Computed values

Q: What does r2SCAN+rVV10 give for trigonal Cl2 Gd2 N1 (#156)?
A: The D_calc is 6.26 g/cm3, the cohesive energy of the solid is 5.44 eV/atom and the electronic density of states at the Fermi level N(EF) is 0.144 per eV per atom.

Measurements on Sb2O5 (C2/c) find a density of 6.7 g/cm³ and a cohesive energy of 4.2 eV per atom.
Q: What does DFT (r2SCAN) give for monoclinic antimony pentoxide (#15)?
A: The D_calc is 6.65 g/cm3 and the cohesive energy of the solid is 4.17 eV/atom.

Task: estimate the DFT (r2SCAN) result for hexagonal Cu1 Sn1 Y1 (#194).
Answer: shear modulus of elasticity 40 GPa and modulus of elasticity 103 GPa

Q: What does DFT (r2SCAN) give for monoclinic Ca2 O6 Re1 Ti1 (#14)?
A: The formation energy per atom is -2.88 eV/atom.

Task: estimate the HSE06+D3 result for orthorhombic cobalt oxyhydroxide (#36).
Answer: calculated bandgap 3.37 eV

Q: What does DFT (r2SCAN) give for NaMnF3 (P1)?
A: The maximum atomic magnetic moment μ_max is 4.23 μB, the magnetization is 0.67 T and the energy of the lowest non-ferromagnetic order relative to the ferromagnetic state is -9.3 meV per magnetic atom.

Task: estimate the DFT (r2SCAN) result for Sr3Fe2O5Cl2 (I4/mmm).
Answer: D_calc 4.69 g/cm3, E_hull (compound itself excluded from the hull) -22 meV/atom and cohesive energy of the solid 5.16 eV/atom

Task: estimate the r2SCAN+U+rVV10 result for monoclinic Mn2 O4 Sr1 (#11).
Answer: formation energy per atom -2.40 eV/atom